BiInAu4 (R3), under uniaxial strain of +1.5% in the [0001] direction
functional: DFT-PBEsol
remark: without LO-TO splitting
highest phonon wavenumber at q = 0 (without LO–TO splitting): 183 cm-1

sphalerite (zinc(II) sulfide)
functional: DFT-PBE
a: 5.445 Å
D_calc: 4.009 g/cm^3
mean nearest-neighbour (NN) spacing: 2.358 Å
shortest S–neighbor distance in the first coordination shell: 2.358 Å
longest S–neighbour distance in the first coordination sphere: 2.358 Å
experimental value: a = 5.41 Å (cubic, 300 K), density = 4.1 g/cm³ (zinc blende, average for mineral)

TiLiO2 (P4/mmm)
functional: vdW-DF
average DOS within approximately ±0.2 eV of the Fermi level: 0.320 states/eV per atom
mean Fermi speed: 4.875 10⁵ m/s
Voigt–Reuss–Hill shear modulus: 112.7 GPa
VRH Young's modulus: 277.9 GPa
elastic constant C11: 251.0 GPa
elastic constant C12: 142.5 GPa

V4Cu3BaO12 (R-3)
functional: PBE+U
ΔEf: -2.04 eV atom⁻¹